We ran r2SCAN on orthorhombic Ni₄B₃ and found that its calculated bandgap is 0.00 eV.